DFT results

SnMgSSe(11-20) (R3m), 5.9 Å thick film by vdW-DF2 => E_vac − E_CBM 3.3 eV